First-principles data

Task: estimate the SCAN+rVV10 result for Mg4O3S (Amm2).
Answer: enthalpy of mixing ΔH_mix from the P42/mnm end members MgS and MgO 123.8 meV/atom